First-principles data

* BaLuAgS$_{3}$ (barium lutetium silver sulfide) in Cmcm, orthorhombic, ε$_{biax}$ = +1% in the (001) plane: DFT (r2SCAN) d$_{max}$ from Ag to its first coordination shell 2.535 angstrom, out-of-plane strain ε$_{⊥}$ for the (001) orientation -0.533 %
* Ag-Ru-Al-In compound AgRu$_{2}$Al$_{3}$In in Amm2, orthorhombic: DFT (r2SCAN) d$_{max}$ from Ag to its first coordination shell 3.276 angstrom
* Sc-Ag compound ScAg$_{5}$ in C2/m, monoclinic, ε$_{biax}$ = +2% in the (010) plane: DFT (r2SCAN) d$_{max}$ from Ag to its first coordination shell 3.097 angstrom, out-of-plane strain ε$_{⊥}$ for the (010) orientation -3.097 %
* Ni12AlAgCu2 in P-1, +1.5% biaxial strain in the (010) plane: DFT (r2SCAN) d$_{max}$ from Ag to its first coordination shell 2.588 angstrom, out-of-plane strain ε$_{⊥}$ for the (010) orientation -1.664 %
* Ag$_{2}$PdO$_{2}$ (silver palladium oxide) in Immm, orthorhombic: DFT (r2SCAN) d$_{max}$ from Ag to its first coordination shell 2.279 angstrom
* Mn-Pt-Cu-Ag compound Mn$_{4}$Pt$_{2}$CuAg in C222, orthorhombic, ε$_{biax}$ = +2% in the (001) plane: DFT (PBEsol) d$_{max}$ from Ag to its first coordination shell 2.756 angstrom, out-of-plane strain ε$_{⊥}$ for the (001) orientation -1.032 %
* Rh-Ag-Cu compound RhAg$_{3}$Cu$_{4}$ in P2/m, monoclinic, ε$_{biax}$ = +2.4% in the (001) plane: DFT (r2SCAN) d$_{max}$ from Ag to its first coordination shell 2.812 angstrom, out-of-plane strain ε$_{⊥}$ for the (001) orientation -2.040 %
* Ru2CoAgAl6 in Amm2, at 10 GPa: DFT (r2SCAN) d$_{max}$ from Ag to its first coordination shell 3.054 angstrom, volume change -5.259 %